Within PET-OMAD-S (machine-learned potential), a neutral native N interstitial (Nᵢ) in Hf4 Mg1 N5 (space group I4/m, No. 87) (30-atom supercell, elemental reference states) is found to have a formation energy of 3.5 eV. A neutral Mo vacancy defect (Vac_Mo) (site 1 of 3) in Ag1 Mo7 (space group P4/mmm, No. 123) (32-atom host supercell, Mo-rich regime) was studied in HSE (remark: doubtful: it includes the strain energy of another functional's geometry), where its formation energy equals 2.2 eV. Neutral interstitial H (Hᵢ) in As4 B1 Ga3 (space group P3m1, No. 156) (32-atom supercell, elemental reference states) was studied in r²SCAN, where its formation energy equals 0.2 eV. A neutral Ta-on-Mo antisite (site 5 of 5) in TaWMo5 (space group I4mm) (35-atom cell, from the pure elements) was studied in r²SCAN, where its formation energy equals 0.0 eV. Within rVV10, a neutral Sn-on-Pt antisite in SnPt2S2Se4 (space group C2/m) (27-atom cell, from the pure elements) is found to have a formation energy of 0.2 eV. A neutral vanadium vacancy defect (Va_V) in Al4 O7 V1 (space group Cmcm, No. 63) (48-atom supercell, elemental reference states) was studied in r²SCAN, where its formation energy equals 3.2 eV. Within SevenNet-0 (machine-learned potential), a neutral Sb-on-Ti antisite (Sb_Ti) (next to 4 Sb and 8 Ti) in In2 Sb1 Ti5 (space group I4/mmm, No. 139) (32-atom supercell, elemental reference states) is found to have a formation energy of -0.2 eV. A neutral Pd-on-Si antisite (Pd_Si) in Pd5 Si1 Ti1 (space group P4/mmm, No. 123) (28-atom supercell, elemental reference states) was studied in HSE (remark: doubtful: it includes the strain energy of another functional's geometry), where its formation energy equals 3.1 eV. Within r2SCAN+SOC, a neutral Ta vacancy defect (Vac_Ta) in Ru1 Ta1 Ti1 W1 (space group P4mm, No. 99) (32-atom supercell, elemental reference states) (remark: doubtful: it includes the strain energy of another functional's geometry) is found to have a formation energy of 4.6 eV. A neutral Ir vacancy defect (Vac_Ir) in Ge2 Ir3 Sc3 Si1 (space group P31m, No. 157) (27-atom supercell, elemental reference states) was studied in r²SCAN, where its formation energy equals 2.8 eV. Within r²SCAN, neutral interstitial H (Hᵢ) in Al2 N1 P1 (space group Pmn2₁, No. 31) (32-atom supercell, elemental reference states) is found to have a formation energy of 0.6 eV. A neutral P vacancy defect (Vac_P) in As3 B6 P1 Sb2 (space group P3m1, No. 156) (48-atom supercell, elemental reference states) was studied in SevenNet-0 (machine-learned potential) (remark: doubtful: the cell, or its vacuum, may be too small for this result), where its formation energy equals 2.9 eV. Within HSE, a neutral Ni vacancy defect (Vac_Ni) in Ba1 Ni2 Si1 (space group P6₃/mmc, No. 194) (32-atom supercell, elemental reference states) (remark: doubtful: it includes the strain energy of another functional's geometry) is found to have a formation energy of 1.1 eV. A neutral Mo vacancy defect (Vac_Mo) (site 3 of 3) in Mo3 S6 Te2 W1 (space group Pm, No. 6) (24-atom supercell, elemental reference states) was studied in r2SCAN+SOC (remark: doubtful: it includes the strain energy of another functional's geometry), where its formation energy equals 5.2 eV. Within HSE, a neutral Ga vacancy defect (Vac_Ga) in Ga1 Si2 Y2 (space group P4/mbm, No. 127) (30-atom supercell, elemental reference states) (remark: doubtful: it includes the strain energy of another functional's geometry) is found to have a formation energy of 1.1 eV. A neutral Sc vacancy defect (Vac_Sc) (12-fold site) in Pt1 Sc6 Te2 (space group P31m, No. 157) (27-atom supercell, elemental reference states) was studied in HSE (remark: doubtful: it includes the strain energy of another functional's geometry), where its formation energy equals 1.6 eV.